DFT results

[DD-PBE0 on HSE06 geometries] baddeleyite-type hafnium(IV) oxide, Ta at the Hf position next to S at the O position, charge -1, spin 1, on the O site with 3 Hf at a mean 2.08 Å, about C1 symmetry, nucleus: Hf with 6 O at 2.03 to 2.26 Å and 1 S at 2.53 Å, 3.49 Å from the atom with the most spin: Voronoi atomic spin population ρ = 0.014 electrons
[PBEsol on HSE06 geometries] 3C-carborundum (F-43m), Mn at the Si position, 3C polytype, charge +1, spin 1, about Td symmetry, nucleus: Si with 4 C at 1.88 to 1.89 Å, 5.34 Å from the atom with the most spin, mean of 12 alike (remark: may be spin-contaminated): Voronoi atomic spin population ρ = 0.000 electrons
[PBEsol on HSE06 geometries] diamond cubic elemental silicon (Fd-3m), Sb at a substitutional site next to Au at a substitutional site, charge 0, spin 1, about C3v symmetry, nucleus: Au with 3 Si at 2.39 to 2.40 Å and 1 Sb at 2.62 Å, part of the defect and with the most spin (remark: the ground state is unsure): Voronoi atomic spin population ρ = 0.307 electrons
[DD-PBE0 on HSE06 geometries] beta-trisilicon tetranitride, Ti at the Si position next to C at the Si position, charge -3, spin 1/2, about C1 symmetry, nucleus: Si with 4 N at 1.67 to 1.76 Å, 3.32 Å from the atom with the most spin: Voronoi atomic spin population ρ = 0.005 electrons
[HSE06] hexagonal lanthanum sesquioxide, H interstitial next to Zr at the La position, charge +1, spin 1/2, about C1 symmetry, nucleus: La with 7 O at 2.34 to 2.84 Å, 4.78 Å from the atom with the most spin (remark: this charge is never the stable one): Voronoi atomic spin population ρ = 0.005 electrons, local s-channel spin population (PAW-sphere projection) = 0.001 electrons, d-orbital spin population in the atom's PAW sphere = 0.002 electrons, f-projected spin magnetization within the atom's PAW sphere = 0.001 electrons
[DD-PBE0 on HSE06 geometries] hafnium zirconate (HfZrO4) (Pc), Ta at the Hf position, polar orthorhombic phase, Hf and Zr in alternate (001) planes, charge 0, spin 1/2, about C1 symmetry, nucleus: Hf with 7 O at 2.03 to 2.27 Å, 3.77 Å from the atom with the most spin: Voronoi atomic spin population ρ = 0.005 electrons
[r²SCAN on HSE06 geometries] rutile germanium(IV) oxide (P4_2/mnm), Co at the Ge position, charge -2, spin 3/2, about D2h symmetry, nucleus: Co with 6 O at 2.01 Å, part of the defect and with the most spin: Voronoi atomic spin population ρ = 2.658 electrons
[HSE06] monoclinic ZrO2 (P21/c), Nb on Zr's site, charge 0, spin 1/2, about C1 symmetry, nucleus: Nb with 7 O at 2.00 to 2.27 Å, part of the defect and with the most spin: Voronoi atomic spin population ρ = 0.771 electrons, local s-channel spin population (PAW-sphere projection) = 0.006 electrons, spin-up minus spin-down p occupation in the atom's PAW sphere = 0.007 electrons, d-orbital spin population in the atom's PAW sphere = 0.753 electrons
[r²SCAN on HSE06 geometries] rock salt magnesium monoxide, S at the O position, charge +3, spin 1/2, about C1 symmetry, nucleus: S with 1 O at 1.69 Å and 6 Mg at 2.20 to 2.74 Å, part of the defect and with the most spin (remark: this charge is never the stable one): Voronoi atomic spin population ρ = 0.342 electrons
[r²SCAN on HSE06 geometries] hexagonal gallium mononitride, Ru interstitial, charge +1, spin 1/2, about Cs symmetry, nucleus: Ru with 6 N at 2.21 to 2.50 Å and 6 Ga at 2.28 to 2.69 Å, part of the defect and with the most spin (remark: this charge is never the stable one): Voronoi atomic spin population ρ = 0.708 electrons
[HSE06] cubic indium monophosphide (F-43m), Cd at the In position next to Cd at the In position, charge -1, spin 1/2, about C2v symmetry, nucleus: P with 2 In at 2.52 Å and 2 Cd at 2.60 Å, with the most spin (remark: probably depends on the cell's size): Voronoi atomic spin population ρ = 0.325 electrons, local s-channel spin population (PAW-sphere projection) = 0.005 electrons, spin-up minus spin-down p occupation in the atom's PAW sphere = 0.180 electrons
[PBEsol on HSE06 geometries] α-aluminum(III) oxide (R-3c), Ni at the Al position, charge 0, spin 1/2, about C1 symmetry, nucleus: Ni with 6 O at 1.87 to 2.01 Å, part of the defect and with the most spin: Voronoi atomic spin population ρ = 0.728 electrons
[r²SCAN on HSE06 geometries] cubic diamond (carbon), vacancy next to a vacancy, charge -1, spin 1/2, about Cs symmetry, nucleus: C with 4 C at 1.53 to 1.55 Å, 3.88 Å from the atom with the most spin, mean of 2 alike (remark: may be spin-contaminated): Voronoi atomic spin population ρ = -0.034 electrons
[HSE06] disilicon dinitride oxide (Si2N2O) (Cmc2_1), N-on-O antisite defect next to B at the Si position, charge +1, spin 1/2, about C1 symmetry, nucleus: Si with 4 N at 1.66 to 1.77 Å, 1.75 Å from the atom with the most spin: Voronoi atomic spin population ρ = 0.004 electrons, local s-channel spin population (PAW-sphere projection) = -0.003 electrons, spin-up minus spin-down p occupation in the atom's PAW sphere = -0.008 electrons, d-orbital spin population in the atom's PAW sphere = 0.007 electrons
[HSE06] cassiterite (tin(IV) oxide), Zn at the Sn position, charge 0, spin 1, about C2v symmetry, nucleus: Sn with 6 O at 1.99 to 2.16 Å, 2.16 Å from the atom with the most spin, mean of 2 alike (remark: a lower, rearranged state exists): Voronoi atomic spin population ρ = -0.006 electrons, local s-channel spin population (PAW-sphere projection) = -0.003 electrons, spin-up minus spin-down p occupation in the atom's PAW sphere = -0.007 electrons, d-orbital spin population in the atom's PAW sphere = -0.002 electrons, f-projected spin magnetization within the atom's PAW sphere = 0.001 electrons
[HSE06] wurtzite aluminium nitride (P6_3mc), Ti at the Al position next to Si at the Al position, charge -1, spin 3/2, about C1 symmetry, nucleus: Si with 4 N at 1.68 to 1.79 Å, part of the defect, 3.21 Å from the atom with the most spin: Voronoi atomic spin population ρ = 0.032 electrons, local s-channel spin population (PAW-sphere projection) = 0.010 electrons, spin-up minus spin-down p occupation in the atom's PAW sphere = 0.011 electrons, d-orbital spin population in the atom's PAW sphere = 0.004 electrons
[PBEsol on HSE06 geometries] diamond-cubic germanium (Fd-3m), vanadium interstitial, at the measured lattice, charge +2, spin 3/2, about Td symmetry, nucleus: V with 10 Ge at 2.58 to 2.86 Å, part of the defect and with the most spin: Voronoi atomic spin population ρ = 2.311 electrons
[HSE06] C-type yttrium sesquioxide, Fe at the Y position, charge +1, spin 2, on the Y site with 6 O at a mean 2.28 Å, about Ci symmetry, nucleus: Y with 6 O at 2.22 to 2.39 Å, 3.43 Å from the atom with the most spin, mean of 2 alike: Voronoi atomic spin population ρ = 0.004 electrons, local s-channel spin population (PAW-sphere projection) = 0.001 electrons, spin-up minus spin-down p occupation in the atom's PAW sphere = 0.003 electrons, d-orbital spin population in the atom's PAW sphere = 0.002 electrons, f-projected spin magnetization within the atom's PAW sphere = 0.001 electrons
[PBEsol on HSE06 geometries] zinc blende SiGe (F-43m), Mn at the Si position, an ordered alloy, charge -2, spin 5/2, about Td symmetry, nucleus: Si with 4 Ge at 2.37 to 2.41 Å, 3.94 Å from the atom with the most spin, mean of 12 alike: Voronoi atomic spin population ρ = 0.019 electrons
[PBEsol on HSE06 geometries] zircon-type ZrSiO4, P at the Si position next to F at the O position, charge +1, spin 1/2, about Cs symmetry, nucleus: F with 2 Zr at 2.09 to 2.23 Å and 1 O at 2.40 Å, part of the defect, 2.65 Å from the atom with the most spin (remark: this charge is never the stable one): Voronoi atomic spin population ρ = 0.001 electrons